First-principles data

NbMoSe4 in P-3m1, -2% uniaxial strain along [11-20]
functional: rev-vdW-DF2
electronic density of states near the Fermi level (within about 0.4 eV): 0.420 states/eV per atom
strain energy Es: 4.091 meV/atom
uniaxial stress (+ tensile, − compressive): -3.030 GPa

Co3 Cr1 in Pm-3m, cubic
functional: LAK
mean atomic volume: 10.7 Å3/atom